perovskite SrTiO3 with 4 Ca for Sr in 8 formula units, one quasi-random cell, (001) film at 0% biaxial strain, space group Pm, pseudocubic axes a ≤ b, single domain at 0 K and fixed strain
functional: PBEsol
remark: the same calculation in r2SCAN+rVV10 missed its lab check; the perovskite cell's tilts and polarity may come from its cation order; for one orientation of the dopants; the cell is polar, so this may be a frozen ferroelectric's response; omits the quantum motion that keeps real SrTiO3 non-polar
lowest principal static permittivity: 46.9
middle principal static permittivity: 172
highest principal static permittivity: 219